Computed values

According to PBEsol at r2SCAN's lattice, a pair made of a substitutional C impurity at the O site and a substitutional C impurity at the O site in orthorhombic hafnium oxide (Pca2$_1$, No. 29) (charge +2, at a 4-fold site of O, C1 symmetry) has a bond length C-C (at the defect) of 1.267 Å.
At the PBEsol at r2SCAN's lattice level, a C interstitial in cubic carbon (Fd$\bar{3}$m, No. 227) (charge +1, D2 but nearly D2d symmetry) shows a bond length C-C (the shortest at the defect) of 1.288 Å.